Calculated properties

compound	space group	system	functional	remark	result	observed
S2 Sn1	I-42d	(110) surface, 10.1 Å film	DFT-HSE06	-	ionization potential 7.32 eV	S2 Sn1 (P-3m1): ionisation energy = 6.54 eV
Cd1 Na1 Rb1 Se1 Te1	Ama2	-	vdW-DF-cx	-	volume 32.9 Å³ per atom	-
rock-salt YbP	-	neutral P_i, 32-atom cell, Yb-rich	DFT-HSE06	doubtful: it includes the strain energy of another functional's geometry	formation energy -0.29 eV	-
Mg2La8In	C2/m	-	DFT-PBEsol	without LO-TO splitting	highest zone-center phonon frequency 210 cm⁻¹	-
H1 K2 Rb1 Te1	P4/mmm	I_Te, 1 in 8	DFT-r2SCAN	doubtful	net spin moment of the cell 0.250 μB; largest spin moment on one atom 0.013 μB	-
Ge2 La1 Pt1	Cmcm	(001) surface, 4.4 Å film	SG4	doubtful: it includes the strain energy of another functional's geometry	surface energy 1.25 J/m²	-
CaPt2Ga2	I4/mmm	(100) surface, 6.1 Å film	HSEsol	doubtful: it includes the strain energy of another functional's geometry	surface energy 1.14 J/m²	-
Ba2 Ga1 Se1	Cmcm	(001) surface, 9.1 Å film	DFT-PBEsol	-	surface energy 0.62 J/m²	-
Al6 Cu1 Ni2 Pt3	P2/m	Au_Ni, 1 in 4	SOGGA	-	density of states within about 0.4 eV of the Fermi level 0.306 states/eV per atom	-
In3 N8 Sc4 Y1	Cm	P_N (site 7 of 8), 1 in 16	DFT-r2SCAN	-	lattice constant a 10.46 Å; lattice constant b 4.672 Å; lattice constant c 9.347 Å; mean distance from the doped site to its 6 nearest neighbours 2.494 Å; change in volume per atom 4.009 %	-
Bi2Si3O9	P63/m	Sr substituting for Bi, 1 in 4	r2SCAN+D3(BJ)	-	substitution energy -2.42 eV	-
ordered Ga0.25Al0.75P0.5As0.5	R3m	-	DFT (LDA)	-	calculated widest gap near the Fermi level 1.330 eV; calculated gap between filled and empty levels 1.330 eV	-
Ti2 Zn1 Zr3	P4/mmm	(110) surface, 6.4 Å film	DFT-HSE06	-	work function 3.84 eV	-
Mg3RhAg2	-	(101) film, about 9 Å thick (on the ordered crystal's own axes), with Au for the outermost Ag	DFT-PBEsol	-	density of states within about 0.2 eV of the Fermi level 0.389 states/eV per atom	-
Ga1 Pd1 Rh1	I4mm	neutral Pd_Ga, 27-atom cell	r2SCAN+SOC	-	density of states within about 0.4 eV of the Fermi level 0.717 states/eV per atom	-
Au1 Na2 O2 Rb1	Pnnm	(001) surface, 10.1 Å film	DFT-PBEsol	-	surface energy 0.60 J/m²	-
Pb5Se3Te2	Immm	neutral Pb-on-Se antisite (site 1 of 2), 30-atom cell, from the pure elements	DFT-HSE06	doubtful: it includes the strain energy of another functional's geometry	formation energy 2.98 eV	-
Ag1 Pt3	I4/mmm	Mg_Ag, 1 in 8	r2SCAN+SOC	-	density of states within about 0.4 eV of the Fermi level 0.948 states/eV per atom	-
Bi1 C3 Ti4	R-3m	-	DFT-r2SCAN	-	density of states within about 0.2 eV of the Fermi level 0.675 states/eV per atom	-
Br2 Cl1 In1	C2	-	r2SCAN+D3(BJ)	-	volume 29.9 Å³ per atom	-
ordered In0.375Ga0.625Sb	P-4m2	Zn_In (site 2 of 2), 1 in 6	r2SCAN+D3(BJ)	doubtful	substitution energy 0.22 eV	-
Ag1 Al1 Cu1	I4mm	-	DFT-r2SCAN	-	lattice constant a 3.113 Å; lattice constant c 8.863 Å; density 7.673 g/cm³; mean distance to the nearest neighbour 2.591 Å; shortest distance between two atoms 2.532 Å	-
Ag1 As4 Ge1 Sn2	I-42m	neutral Ge_Sn, 32-atom cell, from the pure elements	mBEEF	doubtful: it includes the strain energy of another functional's geometry	formation energy 0.20 eV	-
Hf2Co2Zn	-	(010) film, about 10 Å thick (on the ordered crystal's own axes), with Cu for the outermost Co	DFT-r2SCAN	-	work function 4.27 eV	-